According to rev-vdW-DF2, the step in which adsorbed TiF$_4$ and adsorbed SiCl$_3$ react to give adsorbed TiF$_3$ and adsorbed SiCl$_3$F on Si/Ti-terminated Ti$_5$Si$_3$(0001) (remark: the program warned about an electronic state; the barrier may be too low, as DFT didn't follow the whole path; a much lower path may exist) has a Ti-F distance in the transition state (breaking bond) of 2.47 Å, a F-Si distance in the transition state (forming bond) of 2.00 Å, a magnitude of the transition state's imaginary frequency (rigid slab) of 145 cm-1, a net Bader charge on the adsorbate in the transition state of -1.50 e and a zero-point correction to the forward barrier of -0.03 eV.